First-principles data

- Pt(cyclo[CCHCHCHCH])(CH3)3 adsorbed on Si-terminated PtSi(011) (axes b < a < c): rev-vdW-DF2 (remark: this method missed its lab check) ΔE_f (vs. Pt(s), CH4(g), H2(g)) 7.60 eV